First-principles data

We ran evGW0@r2SCAN on a freestanding sheet of AsSeCl [P2$_{1}$/m, no. 11] (number of layers: 1) and found that its calculated band gap is 2.76 eV.
We ran r2SCAN+SOC on the (110) surface of ScHfZn2 [P4/mmm] (9.2 Å film) and found that its calculated band gap is 0.00 eV.
We ran HSE12s on ordered Rb$_{1.5}$Na$_{0.5}$AuSb [Pm, no. 6] and found that its calculated band gap is 1.21 eV.
When intermetallic Ti$_{2}$TaNi$_{2}$Al$_{5}$ [P4/mbm, no. 127] is calculated with HSE12s, the calculated band gap is 0.00 eV.
We ran HSE06 on a (10$\bar{1}$1) surface slab of intermetallic Ti$_{3}$In$_{2}$ (parent-cubic {411} orientation, thickness of about 8 Å, with replacement of the outermost indium by thallium) and found that its calculated band gap is 0.00 eV.
We ran PBEsol on Sn$_{4}$O$_{3}$Se$_{3}$Te$_{2}$ [Pm, no. 6] and found that its calculated band gap is 0.00 eV.
When a (001) surface slab of intermetallic ZrTi$_{3}$Nb$_{3}$ (about 15 Å thick, orientation given in the ordered crystal's axes, with hafnium in place of the outermost zirconium) is calculated with HSE12s, the calculated band gap is 0.00 eV.
When a (110) surface slab of intermetallic WIr (t ≈ 8 Å, outermost Ir atoms replaced with Al) is calculated with PBEsol, the calculated band gap is 0.00 eV.